Simulation summary

Task: estimate the r2SCAN meta-GGA result for rhombohedral GaPd<sub>3</sub>Ca<sub>2</sub> (R-3m, #166).
Answer: mass density 6.93 g/cc, decomposition energy (negative if stable) -33 meV/atom, crystal binding energy relative to isolated atoms 4.03 eV atom⁻¹ and N(E<sub>F</sub>) 0.41 per eV per atom

Q: What does r2SCAN meta-GGA give for hexagonal Li<sub>2</sub>BC (P-6m2, #187)?
A: The mass density is 1.51 g/cc, the decomposition energy (negative if stable) is 22 meV/atom, the crystal binding energy relative to isolated atoms is 4.55 eV atom⁻¹ and the N(E<sub>F</sub>) is 0.14 per eV per atom.